DFT results

Formula & Space group & Method & Result \\
\hline
Mg$_{3}$Mn$_{2}$N$_{10}$Ti$_{5}$ & Cm & r2SCAN meta-GGA & density 4.88 g/cm³; energy above competing phases 13 meV/atom; cohesive energy 5.58 eV/atom; states at Fermi level 0.19 per eV per atom \\
AuBa$_{3}$I$_{5}$ & P$\bar{6}$m2 & r²SCAN+rVV10 & density 5.82 g/cm³; energy above competing phases 55 meV/atom; cohesive energy 3.79 eV/atom \\